[PBEsol] Si: the Si(001) surface with 3 O added, structure 39a606: energy from the start = 0.47 eV